Calculated properties

HfZr3O8 (I-42m, tetragonal)
functional: DFT-r2SCAN
theoretical bandgap energy: 4.72 eV

Ag16BiIn7B8S32 (I-4, tetragonal)
functional: DFT-HSE06
theoretical bandgap energy: 1.81 eV

Y4O4S3 (Amm2, orthorhombic)
functional: DD-r²SCANH with spin-orbit coupling
theoretical bandgap energy: 3.58 eV

Sc2Ti2O7 (C2/m, monoclinic)
functional: DFT-r2SCAN
theoretical bandgap energy: 4.19 eV

ErMn2O5 (Pbam, orthorhombic)
functional: DFT-HSE06
remark: 4f levels left out
theoretical bandgap energy: 3.16 eV

ScRuAl (P4/nmm, tetragonal)
functional: DFT-r2SCAN
theoretical bandgap energy: 0.24 eV

NiPdSb6 (C2/m)
functional: r²SCAN+rVV10
theoretical bandgap energy: 0.00 eV

Mg24Zn7BeTe32 (P-43m)
functional: HSEsol
theoretical bandgap energy: 2.78 eV

ScTeI (Pmmn, orthorhombic)
functional: DFT-HSE06
theoretical bandgap energy: 1.32 eV

Zr36F (P-6m2), no spin
functional: DFT-r2SCAN
theoretical bandgap energy: 0.00 eV

ullmannite-type BiIrS
functional: DFT-HSE06
theoretical bandgap energy: 1.43 eV

Ca2AlO3Cl (P4/nmm, tetragonal)
functional: DFT-HSE06
theoretical bandgap energy: 5.69 eV